DFT results

When the (210) surface of MgCdO2 (space group Pna21) is calculated with r2SCAN meta-GGA, the surface energy is 1.19 J/m2.
When a (10-14) slab of Ca2InTaO6 (space group R3) is calculated with r2SCAN meta-GGA, the surface energy is 1.36 J/m2.
We ran r2SCAN meta-GGA on a (201) slab of barium peroxide (space group Pa-3) (remark: perhaps lowered by a distortion) and found that its surface energy is 0.31 J/m2.
When a (10-11) slab of Sr5Al5Si (space group P-6m2) is calculated with r2SCAN meta-GGA, the surface energy is 0.75 J/m2.
We ran r2SCAN meta-GGA on the (301) surface of Fe8Ir (space group I4/mmm) and found that its surface energy is 2.54 J/m2.
We ran r2SCAN meta-GGA on the (111) surface of Zr3Ni3Sb4 (space group I-43d) (no spin) (remark: may be polar) and found that its surface energy is 1.46 J/m2.
When a (0001) slab of MnRu3 (space group P6_3/mmc) is calculated with r2SCAN meta-GGA, the surface energy is 2.41 J/m2.
We ran r2SCAN meta-GGA on a (11-21) slab of Lu6RhBi2 (space group P-62m) and found that its surface energy is 1.07 J/m2.